{"formula": "amorphous GaZnO_x (Ga/Zn = 1/2)", "case": "O atom (bonded to 1 Ga and 2 Zn; to 1 Ga and 3 Zn without the defect; 3.29 Å from the defect) at an O vacancy holding one H (charge +1; as H on metal; the missing O was bonded to 3 Ga; nearest metals Ga at 1.8 Å, Ga at 1.9 Å, Ga at 2.5 Å, Zn at 3.4 Å and Zn at 3.6 Å)", "xc": "r2SCAN", "remark": "such values missed their lab check; a learned potential made the glass; includes a lasting rearrangement of the glass", "C_Q(¹⁷O) [MHz]": 5.60, "EFG asymmetry parameter η": 0.35}
{"formula": "4H-SiC", "case": "C-on-Si antisite adjacent to a substitutional Ti impurity at the Si site, 4H polytype, charge -1, C1 symmetry, local vibrational mode: the 3rd highest of 5, in a phonon gap", "xc": "r2SCAN", "remark": "less sure, as it changed much in a smaller cell", "squared amplitude of the mode's normalized mass-weighted eigenvector on one C atom 1.69 Å from the defect's C": 0.15, "squared amplitude of the mode's normalized mass-weighted eigenvector on one C atom 1.70 Å from the defect's C": 0.15, "squared amplitude of the mode's normalized mass-weighted eigenvector on one C atom 1.60 Å from the defect's C": 0.13, "kinetic energy distribution (KED) fraction for the C atom in the defect": 0.11, "fractional contribution of a nearby carbon atom to the kinetic energy of the mode (greater of 2 such contributions)": 0.10, "squared amplitude of the mode's normalized mass-weighted eigenvector on one C atom 1.66 Å from the defect's C": 0.04}
{"formula": "Ru", "sg": "P63/mmc", "case": "Si-N pair (Si on Ru's site and interstitial N), 96-site supercell, 1.70 Å apart, sharing no host neighbours, N beside 4 Ru", "xc": "RPBE on rescaled r2SCAN geometries", "remark": "not checked against measurements; the interaction reaches far, so further shells and periodic images may matter", "binding energy (positive for attraction) [eV]": 0.407}
{"formula": "product complex of the gas-phase ligand exchange AlF3 + Al(N(CH3)2)3 → Al(N(CH3)2)F2 + Al(N(CH3)2)2F", "case": "singlet spin state", "xc": "ωB97X-D3(BJ)", "S − ΣS(free reactants) at 298 K, 1 bar [J/(mol K)]": -186.0, "d(Al–N) of the additional bond between the reactants [Å]": 1.91, "MBO of the extra Al–N bond between the two reactants": 0.71, "sum of Hirshfeld atomic charges Σq over the fragment from reactant 1 [e]": -0.37}
{"formula": "reactant complex of the gas-phase oxidative addition Mo(EtCp)2 + Si2H6 → Mo(EtCp)2(SiH3)2", "case": "triplet state", "xc": "PW6B95-D3(BJ)//ωB97X-D3(BJ)", "remark": "not checked against measurements", "ΔH_298 with respect to the isolated reactants [kJ/mol]": -18.1}
{"formula": "amorphous La2O3", "case": "reaction La-O + HBr → La-Br + H-O of one molecule with one La-O bond, at one 2.41 Å bond picked as typical, with the attacked La bonded to 6 O, and the leaving O to 4 La at angles of 95°, 98° and 110° to the bond", "xc": "PBE0-D3(BJ) on r2SCAN+rVV10 geometries", "remark": "a learned potential made the glass", "calculated Γ-point band gap of the cell before the molecule is introduced [eV]": 5.65}
{"formula": "O4 Si1 Zr1", "sg": "I41/amd, no. 141", "case": "vacancy on the Si sublattice, spin magnetic moments of 1 and 0 μB in charge states -1 and -2, respectively, metastable in charge state -2", "xc": "HSE06", "remark": "one charge is never the lowest (negative U); such energies were too low in their lab check", "vertical optical emission energy, conduction band to defect, charge -1 before capture [eV]": 0.97, "E_abs for electron photoemission to the conduction band from q = -2 (vertical) [eV]": 4.87, "classical (Franck-Condon) emission energy for radiative hole capture at charge -2 [eV]": 1.59, "vertical optical transition energy for hole ionization at q = -1 [eV]": 5.49}
{"formula": "SiCl3–Cl bond-breaking step SiCl4* → SiCl3* + Cl* on Si-terminated CoSi2(111) with 0.7 iPr-dad nm⁻² preadsorbed", "case": "1.49 nm² cell, iPr-dad: 1,4-diisopropyl-1,4-diazabutadiene", "xc": "harmonic transition-state theory on r2SCAN+rVV10//rev-vdW-DF2", "remark": "the same calculation in rev-vdW-DF2 missed its lab check on clean surfaces' barriers; may be too fast, as any rise to the separated fragments isn't counted", "200 °C forward rate constant, log10(k/s⁻¹)": 0.5, "300 °C forward rate constant, log10(k/s⁻¹)": 2.6, "400 °C forward rate constant, log10(k/s⁻¹)": 4.0, "base-10 logarithm of the reaction probability per incident gas molecule at 300 °C, if not blocked by the layer": -8.8}
{"formula": "β-Si3N4", "case": "substitutional K impurity at the Si site, charge state -3, off-site K (interstitial–vacancy-like), free-carrier scattering neglected, directionally averaged", "xc": "PBEsol (partly with r2SCAN force constants) + T-matrix and Boltzmann transport", "remark": "the same calculation in r2SCAN missed its lab check on dopants that give free carriers; the defect's scattering is probably a little low; this method makes the pure crystal's conductivity far too high; a defect's relative effect may be much too large; rough, as a distortion around the defect is nearly unstable", "number density of defects degrading the 300 K lattice thermal conductivity by 10% [cm^-3]": 4.3e+18, "number density of defects degrading the 300 K lattice thermal conductivity by 50% [cm^-3]": 5.4e+19}
{"formula": "initially bare Si(100), with buckled dimers (p(2×2)), after adding 13.5 F per nm²", "case": "one impact of a neutral 5 eV H atom, incident along the normal, aimed at a point 0.1 Å from the highest Si atom, on a line that passes 1.30 Å from F 0.8 Å above the top and 1.50 Å from F 0.6 Å above the top, slab at 0 K, depths below the host's highest atom, negative above it", "xc": "r2SCAN molecular dynamics", "remark": "one trajectory, not a mean", "depth z of the projectile 0.3 fs into the simulation [Å]": -3.34, "depth z of the projectile 2.3 fs into the simulation [Å]": -2.71, "depth z of the projectile 4.4 fs into the simulation [Å]": -2.08, "depth z of the projectile 6.8 fs into the simulation [Å]": -1.40, "depth z of the projectile 8.9 fs into the simulation [Å]": -1.10, "depth z of the projectile 10.5 fs into the simulation [Å]": -1.30}
{"formula": "TiN(111), with a full layer of NH in the places of the next N", "case": "reaction N-H* + BCl3 → N-BCl2* + HCl (first ligand exchange), 0.93 nm² cell", "xc": "transition-state theory on r2SCAN+rVV10", "remark": "this method missed its lab check on barriers", "log10(rate/s⁻¹) per free site from the gas at 1 Torr, 200 °C": 2.3, "log10(rate/s⁻¹) per free site from the gas at 1 Torr, 300 °C": 2.2, "log10(rate/s⁻¹) per free site from the gas at 1 Torr, 400 °C": 2.2, "lg(k/s⁻¹), adsorbed state → TS, at 100 °C": 4.1, "lg(k/s⁻¹), adsorbed state → TS, at 200 °C": 6.0, "lg(k/s⁻¹), adsorbed state → TS, at 300 °C": 7.3}
{"formula": "elementary step Si2H6(ads) → SiH3SiH2(ads) + H(ads) on CO-precovered (5.7 nm⁻²) δ-Ni2Si(100) with Ni termination, indexed in the b < a < c setting", "case": "slab cell with a surface area of 1.05 nm²", "xc": "harmonic transition-state theory on rev-vdW-DF2", "remark": "this method missed its lab check on clean surfaces' barriers", "base-10 logarithm of the reaction probability per incident gas molecule at 300 °C, if not blocked by the layer": 0.0}